Task: estimate the r²SCAN result for Be at infinite dilution in orthorhombic Y4C5 in Pbam.
Answer: heat of solution of beryllium on the carbon sublattice 1.05 eV, enthalpy of solution of Be substituting for C at the solubility limit 1.23 eV and volume change per Be atom substituting for C 7.1 Å^3

Task: estimate the r²SCAN result for a dilute Be solute in HfNb3C4 in Pm-3m.
Answer: heat of solution of beryllium on the carbon sublattice 1.40 eV, enthalpy of solution of Be substituting for C at the solubility limit 1.83 eV and volume change per Be atom substituting for C 4.4 Å^3